DFT results

| crystal | space group | system | functional | result |
|---|---|---|---|---|
| orthorhombic TiSi$_{2}$ | Fddd | randomly distributed In_Si substitutional defects, concentration 18% on the silicon sublattice, 11.9 per 100 sites overall | GGA-PBEsol | typical In–In NN distance 2.93 Å; typical nearest-neighbor distance from In to Ti 2.70 Å; typical nearest-neighbor distance from In to Si 2.70 Å; typical Ti–Ti NN distance 3.12 Å; typical nearest-neighbor distance from Ti to Si 2.54 Å; typical Si–Si NN distance 2.53 Å |
| hexagonal Ru | P6$_{3}$/mmc | randomly distributed In_Ru substitutional defects, 3.1 for every 100 atomic sites of the perfect crystal | GGA-PBEsol | typical In–In NN distance 3.72 Å; typical nearest-neighbor distance from In to Ru 2.70 Å; typical Ru–Ru NN distance 2.59 Å |